Simulation summary

We ran HSE03 on Hf2Co2Au (P4/mbm) and found that its computed bandgap energy is 0.00 eV.